First-principles data

MgCu5Cd4 (P4/mmm)
functional: r2SCAN, for the best-conducting or the mean polarisation
ħω_p of the lowest plasmon (most conductive polarisation or polarisation average): 10.58 eV

NaMg$_{5}$CdInO$_{8}$ (Immm)
functional: DFT (r2SCAN)
average volume per atom: 10.5 Å^3/atom

GeAs (Pbam)
functional: hybrid DFT (HSE06)
formation energy: -0.06 eV/atom

NiPtAl$_{2}$Si$_{2}$ (P$\bar{4}$m2)
functional: DFT (r2SCAN)
reflectance difference between polarizations at 800 nm: 3 points

HfNb$_{3}$C$_{4}$ (P$\bar{3}$m1)
functional: DFT (r2SCAN)
formation energy: -0.72 eV/atom

siliceous ferrierite (SiO$_{2}$) (Immm), (001) facet
functional: DFT (r2SCAN)
surface energy γ: 0.93 J m-2
experimental value: SiO2 (phase not stated): mean surface energy 0.287 J/m²

ordered ZnSe$_{0.25}$S$_{0.75}$ (P$\bar{4}$3m)
functional: an optimally tuned hybrid (PBE-based)
tuned short-range exact-exchange mixing parameter: 30.9 %
quadratic spread of the Wannier function used to tune the functional: 2.01 Å²

Rb$_{7}$Na$_{3}$Er$_{4}$(IO$_{3}$)F$_{21}$ (R3m)
functional: the Bethe-Salpeter equation (on r2SCAN's bands)
Bethe-Salpeter binding energy E$_{b}$ of the first singlet exciton: 2.650 eV
exciton singlet–triplet splitting: 932.0 meV
oscillator strength of the first bright exciton along its strongest polarization direction: 0.5 per nm³
total oscillator strength per unit volume of the lowest-energy bright exciton: 0.35 per nm³
offset above S$_{1}$ of the lowest singlet exciton that is not optically dark: 0.000 meV
E(first bright exciton) − E(S$_{1}$): 239 meV

delafossite-type CuTaN$_{2}$
functional: DFT (r2SCAN)
net spin moment: 0.00 μ_B/atom

Al$_{2}$WSiON$_{4}$ (P3m1)
functional: r2SCAN+rVV10
calculated energy band gap: 1.09 eV

AgMg$_{2}$GaSe$_{4}$ (Pmn2$_{1}$)
functional: HSE06+D3
average volume per atom: 24.7 Å^3/atom

BaI$_{2}$ (Pa$\bar{3}$), temperature: 600, bands: hse06, doping: 21
functional: r2SCAN's bands fitted to HSE06's (with spin-orbit coupling)
E$_{g}$ used (HSE06+SOC, < 0 for band overlap): 4.62 eV

Al$_{4}$Si$_{4}$C$_{7}$ (R$\bar{3}$m), temperature: 300
functional: DFT (r2SCAN)
lattice thermal conductivity along the c axis at room temperature (BTE, r2SCAN): 43.61 W/m-K

(110)-oriented ZnAl$_{3}$As$_{3}$S surface (Pmn2$_{1}$)
functional: DFT (r2SCAN)
surface energy γ: 0.60 J m-2

MgIn$_{2}$Se$_{4}$ (R$\bar{3}$m)
functional: r2SCAN with the gap of HSE06, with independent particles
largest principal value of the long-wavelength refractive index n$_{∞}$: 2.70
WDD single-effective-oscillator energy E$_{o}$: 4.8 eV

SrNiAl$_{4}$Si$_{2}$ (R$\bar{3}$m)
functional: DFT (r2SCAN)
mass density: 3.29 g/cm^3
decomposition energy ΔE$_{d}$ (compound minus competing phases): 40 meV/atom
cohesive energy per atom: 4.15 eV/atom
DOS at the Fermi level: 0.35 per eV per atom